r2SCAN gives Co substituting for Al at the Σ3 (111)[1-10] symmetric tilt grain boundary in CsCl-type RhAl (substituting on the most open Al site, one solute atom per 0.61 nm²) (remark: not checked against measurements) a segregation energy from a substitutional site in bulk RhAl (negative if bound) of -0.26 eV.